| formula | case | functional | remark | (+2/+1) double donor level above the valence band [eV] | (+2/+1) double donor level below the conduction band [eV] | (+1/0) donor level above the valence band [eV] | (+1/0) donor level below the conduction band [eV] |
|---|---|---|---|---|---|---|---|
| 1T-hafnium disulphide | carbon atom occupying a sulfur lattice site (C_S) | HSE06 | a charge may not be stable | 0.73 | 1.11 | 0.75 | 1.08 |